DFT results

1. GaN, P_N–B_Ga complex, charge +1, spin 1/2, about Cs symmetry, nucleus: Ga with 3 N at 1.92 to 1.93 Å and 1 P at 2.25 Å, 2.25 Å from the atom with the most spin, mean of 2 alike: r2SCAN on HSE06 geometries (remark: this charge is never the stable one) quadrupole coupling eQVzz/h of ⁶⁹Ga 7.36 MHz, net spin on the atom (in its Voronoi cell) 0.008 electrons
2. monoclinic Ga₂O₃, Fe_Ga–Al_Ga complex, charge 0, spin 5/2, on the Ga site with 6 O at a mean 2.00 Å and the Ga site with 6 O at a mean 2.00 Å, about C1 symmetry, nucleus: Ga with 4 O at 1.83 to 1.86 Å, 3.3 Å from the atom with the most spin: r2SCAN on HSE06 geometries quadrupole coupling eQVzz/h of ⁶⁹Ga 14.3 MHz, net spin on the atom (in its Voronoi cell) 0.007 electrons